an O vacancy near the interface of amorphous HfO2 on amorphous Al2O3, 5.1 Å into the amorphous Al2O3 from interface 2, at a site bonded to 3 Al | HSE06 (remark: one site in one model; a metastable level; not converged with the cell's size; this method missed its lab check; includes rebonding) | vertical trap level ET − EV(a-HfO₂) for charge +1 → 0 4.77 eV | reorganization energy in the final charge state, q = +1 → 0 1.48 eV | vertical trap level ET − EV(a-HfO₂) for charge 0 → +1 1.46 eV | reorganization energy in the final charge state, q = 0 → +1 1.83 eV | offset ΔQ of the potential energy minima in the configuration coordinate diagram, +1/0 11.8 amu^½ Å
interstitial-type H defect near the boundary of non-crystalline HfO₂ on non-crystalline SiO₂, 0.5 Å into the amorphous SiO2 from interface 2, bonded to 1 O at charge +1, bonded to 1 Si at charge -1 | HSE06 (remark: one site in one model; one charge is only metastable; the H stays a proton, with its electrons on the stack's own atoms; this method missed its lab check; includes rebonding) | vertical trap level ET − EV(a-HfO₂) for charge 0 → +1 3.01 eV | reorganization energy in the final charge state, q = 0 → +1 2.58 eV | offset ΔQ of the potential energy minima in the configuration coordinate diagram, +1/0 14.6 amu^½ Å